r2SCAN+rVV10 gives the reaction Ge-O-H* + Zr(NMe2)4 → Ge-O-Zr(NMe2)3* + HNMe2 (next cycle's ligand exchange; following O-H* + GeCl4 → O-GeCl3* + HCl and then O-GeCl3* + H2O → O-GeCl2(OH)* + HCl and then O-GeCl2(OH)* + H2O → O-GeCl(OH)2* + HCl and then O-GeCl(OH)2* + H2O → O-Ge(OH)3* + HCl; the grafted Ge is bonded to one O of the surface) on hydroxylated α-cristobalite SiO₂(101) (single silanols, 4.9 OH/nm²) (1.63 nm² cell) a computed gap between the highest occupied and lowest unoccupied levels of the unreacted thin slab (surface states included) of 6.47 eV and a computed post-reaction bandgap of the thin slab with surface states included and any volatile product desorbed of 3.67 eV.